GeH₄ adsorbate on a clean bixbyite In₂O₃(111) slab, coverage 0.56 per nm², reacted: split into GeH3 (on O) and H (on O), 1 Ge-H bond opened by rev-vdW-DF2//r2SCAN+rVV10 (remark: not checked against measurements; electrons probably enter the slab's conduction band, so it's sensitive to the cell and method; other products may be lower) → energy of reactive adsorption from the gas phase, negative for exothermic adsorption -1.08 eV
3-hexyne adsorbed on α-cristobalite SiO2(101) with 2.4 OSiMe3 and 2.4 OH per nm², coverage 0.61 per nm², reacted: C7H13 (with CH3 from the surface, on Si) by ωB97M-V//r2SCAN+rVV10 (remark: not checked against measurements; one of several forms of this termination; other products may be lower) → energy of reactive adsorption from the gas phase, negative for exothermic adsorption -1.61 eV
Si₂H₆ on bare tetragonal rutile SnO₂(110), coverage 0.78 per nm², reacted: split into 2 × SiH3 (on O), 1 Si-Si bond opened by r2SCAN+rVV10 (remark: not checked against measurements; electrons probably enter the slab's conduction band, so it's sensitive to the cell and method; depends on the slab's thickness; other products may be lower) → energy of reactive adsorption from the gas phase, negative for exothermic adsorption -3.94 eV
H₂S on the bare surface of amorphous Al₂O₃, coverage 0.90 per nm², reacted: split into SH (on Al) and H (on O), 1 S-H bond opened by HSE06-D3//r2SCAN+rVV10 (remark: not checked against measurements; one small patch, and a learned potential made the glass; other products may be lower) → energy of reactive adsorption from the gas phase, negative for exothermic adsorption -1.84 eV
Si₂H₆ on Si(100)-(2×1) bearing an OH–H pair on every dimer in the same-side (non-alternating) arrangement along the row, coverage 0.85 per nm², reacted: split into SiH3 (on Si) and SiOH4 (with OH from the surface, unbound), 1 Si-Si bond opened by rev-vdW-DF2//r2SCAN+rVV10 (remark: not checked against measurements; other products may be lower) → energy of reactive adsorption from the gas phase, negative for exothermic adsorption -0.84 eV
SiMe3Cl adsorbed on Ru(0001), with a quarter layer of O in hcp hollows (2×2), coverage 0.99 per nm², reacted: split into SiC3H9 (on O) and Cl (on Ru), 1 Si-Cl bond opened by r2SCAN+rVV10 (remark: not checked against measurements; other products may be lower) → energy of reactive adsorption from the gas phase, negative for exothermic adsorption -2.12 eV
(3-dimethylaminopropyl)dimethylindium adsorbed on bare amorphous InGaZnO4, coverage 0.86 per nm², reacted: split into InC6H15N (on O) and CH3 (on In), 1 In-C bond opened by r2SCAN+rVV10 (remark: not checked against measurements; one small patch, and a learned potential made the glass; other products may be lower) → energy of reactive adsorption from the gas phase, negative for exothermic adsorption -2.69 eV
ZrCl₄ precursor or reactant on an unpassivated β-Ga₂O₃(010) surface, coverage 0.73 per nm², reacted: split into ZrCl3 (on Ga and O) and Cl (on Ga), 1 Zr-Cl bond opened by RPBE-D3//r2SCAN+rVV10 (remark: not checked against measurements; the surface is metastable, as it has a lower form; other products may be lower) → energy of reactive adsorption from the gas phase, negative for exothermic adsorption -3.57 eV
EtSH adsorbed on bare TiN(111), ending in Ti, coverage 1.08 per nm², reacted: split into C2H2 (on Ti), S (on Ti) and 4 × H (on Ti), 3 C-H, 1 S-C and 1 S-H bonds opened by vdW-DF2 (remark: the same calculation in r2SCAN+rVV10 missed its lab check; other products may be lower) → energy of reactive adsorption from the gas phase, negative for exothermic adsorption -9.53 eV
trimethyl(pyrrolidino)silane adsorbed on bare RuO2(110), coverage 0.85 per nm², reacted: its Si on 1 O, rearranged, and in the adsorbate 1 Si-C bond opened and 1 C-N bond formed by rev-vdW-DF2 (remark: the same calculation in r2SCAN+rVV10 missed its lab check; other products may be lower) → energy of reactive adsorption from the gas phase, negative for exothermic adsorption -2.60 eV
TiCl₄ adsorbate on an unpassivated Si₀.₅Ge₀.₅(100) substrate, p(2×2) buckled-dimer reconstruction, coverage 0.82 per nm², reacted: split into TiCl3 (on Ge and Si) and Cl (on Si), 1 Ti-Cl bond opened by ωB97M-V//r2SCAN+rVV10 (remark: the same calculation in r2SCAN+rVV10 missed its lab check; one random arrangement of the alloy; other products may be lower) → energy of reactive adsorption from the gas phase, negative for exothermic adsorption -2.22 eV
ClF₃/Ir(111), clean surface, coverage 0.98 per nm², reacted: split into Cl (on Ir) and 3 × F (on Ir), 3 Cl-F bonds opened by vdW-DF2 (remark: the same calculation in r2SCAN+rVV10 missed its lab check) → energy of reactive adsorption from the gas phase, negative for exothermic adsorption -6.90 eV